compound & system & functional & remark & result \\
\hline
Mo(OH)Cl$_4$(ads) → MoCl$_4$(ads) + OH(ads) on Mo/Si-terminated t-MoSi$_2$(110) & - & optB88-vdW//rev-vdW-DF2 & this method puts whole depositions too far uphill & surface reaction energy ΔE, each adsorbate in its own cell -0.34 eV \\
decomposition of adsorbed SiCl(CH$_3$)$_3$ to adsorbed SiCl(CH$_3$)$_2$ and adsorbed CH$_3$ on the Cu(111) surface & - & r2SCAN+rVV10//rev-vdW-DF2 & not checked against measurements & surface reaction energy ΔE, each adsorbate in its own cell 0.25 eV \\
the reaction HN(CH3)2* → N(CH3)2* + H* on Co/Si-terminated CoSi2(110) & - & r2SCAN+rVV10//rev-vdW-DF2 & not checked against measurements & surface reaction energy ΔE, each adsorbate in its own cell -0.41 eV \\
In$_2$O$_3$ with an amorphous structure & reaction In-O + H2 → In-H + H-O of one molecule with one In-O bond, at one 2.13 Å bond picked for a low transition state, with the attacked In bonded to 5 O, and the leaving O to 4 In at angles of 102°, 112° and 141° to the bond & rev-vdW-DF2 on r2SCAN+rVV10 geometries & the same calculation in r2SCAN+rVV10 missed its lab check on reaction energies; a learned potential made the glass; other bonds change too; the search is unsure in glasses with a metal; reducing the cations instead may be far more favourable; includes a lasting rearrangement of the glass & E(product) − E(empty glass) − E(free molecule) 0.43 eV \\
decomposition of adsorbed CH$_3$CH(C)NCHCNC(CH)CH$_2$ to adsorbed CH$_3$CH(C)NCHCNCCH$_2$ and adsorbed CH on the Ni(111) surface & - & RPBE//rev-vdW-DF2 & not checked against measurements & surface reaction energy ΔE, each adsorbate in its own cell 0.12 eV \\
the reaction AlH(CH3)* → Al(CH3)* + H* on Al/Cu-terminated η2-CuAl(001) (axes b < c < a) & - & RPBE//rev-vdW-DF2 & this method puts whole depositions too far uphill & surface reaction energy ΔE, each adsorbate in its own cell 0.29 eV \\
the reaction Al(iPr-amd)(CH3)* → Al(CH3)* + iPr-amd* on Al-terminated Ni2Al3(10-11) & iPr-amd: N,N'-diisopropylacetamidinate & optB88-vdW//rev-vdW-DF2 & this method puts whole depositions too far uphill & surface reaction energy ΔE, each adsorbate in its own cell -0.02 eV \\
bare (110)-oriented rutile SnO$_2$ surface & etch step F2(g) → F (on 1 O) + F (on 1 Sn) (F2 breaking its F-F bond), 1.29 nm² cell & r2SCAN+rVV10 & not checked against measurements; sensitive to the slab's thickness & ΔE (separated reactants → product) -2.98 eV \\